Computed values

ClLuTe [P4/nmm, tetragonal] by PBEsol -> bulk modulus 72 GPa
AlLaSe₂ [Pmn2₁, orthorhombic] by PBEsol -> bulk modulus 63 GPa
TaAgAl [I4mm] by PBEsol -> bulk modulus 151 GPa
CdHgTe₄Zn₂ [P3m1, trigonal] by PET-OMat-S (machine-learned potential) -> bulk modulus 37 GPa
O₆SnSrW [P312, trigonal] by HSE06 -> bulk modulus 96 GPa
GaAlNP [P-4m2] by PET-OMat-S (machine-learned potential) -> bulk modulus 111 GPa
N₄O₂Ti₃Zr [Amm2, orthorhombic] by MACE-MPA-0 (machine-learned potential) -> bulk modulus 143 GPa
PtSe [P4₂/mmc, tetragonal] by r²SCAN -> bulk modulus 119 GPa
TiCuAl4 [P3m1] by PET-OMAD-S (machine-learned potential) -> bulk modulus 89 GPa
Ba₂HfMnO₆ [Fm3̄m, cubic] by PET-OMat-S (machine-learned potential) (remark: not the ground state) -> bulk modulus 151 GPa
CrRuTiZr [P4mm, tetragonal] by PBEsol -> bulk modulus 166 GPa
PdPt5Ag2 [P2/m] by PET-OMAD-S (machine-learned potential) -> bulk modulus 213 GPa
N₄Nb₂TaTi [P4mm, tetragonal] by PET-OMat-S (machine-learned potential) -> bulk modulus 289 GPa
Ga₂V₂Y [I4/mmm, tetragonal] by HSE06 -> bulk modulus 117 GPa
AsNbZr [P4/nmm, tetragonal] by PET-OMAD-S (machine-learned potential) (remark: doubtful: the cell is unstable against strain in DFT) -> bulk modulus 148 GPa
CsSe₂Y [R3m, rhombohedral] by PBEsol -> bulk modulus 37 GPa
Ge₃S₄Se₄Si [P1, triclinic] by PBEsol -> bulk modulus 21 GPa
GaMgTaZn [I4̄m2, tetragonal] by HSE06 -> bulk modulus 108 GPa
PtTi₂ [I4/mmm, tetragonal] by HSE06 -> bulk modulus 181 GPa
Au₄BaPd₂ [I4/mmm, tetragonal] by PET-MAD-S 1.6 (machine-learned potential) -> bulk modulus 100 GPa
LaMgPd₂Zn [I4̄m2, tetragonal] by PBEsol -> bulk modulus 87 GPa
AlGaNi [Amm2, orthorhombic] by PET-OMat-S (machine-learned potential) -> bulk modulus 105 GPa
BiNiPd [P6̄2m, hexagonal] by PBEsol -> bulk modulus 93 GPa
Hg₂SSeTe₂Zn₂ [Pm, monoclinic] by PBEsol -> bulk modulus 51 GPa